DFT (LDA) predicts that GaAlBN₃ [Cm] (at p = 4 GPa) has a theoretical minimum direct band gap of 2.471 eV.
r²SCAN+rVV10 gives PtMoTe₄ [P2/m] a mean atomic volume of 26.0 Å^3/atom.
PET-MAD-S 1.6 (machine-learned potential) predicts that ordered Ge₀.₂₅Si₀.₇₅O₂ [C2/m] ((010) biaxial strain, ε = +2%) has a ΔE vs. the undeformed cell of 8.956 meV atom⁻¹ and an average in-plane stress (σxx + σyy)/2 (tensile > 0) of 8.315 GPa.
rVV10 predicts that GePbC2 [P-6m2] (remark: without LO-TO splitting) has an ω_max(Γ) of 737 cm^-1.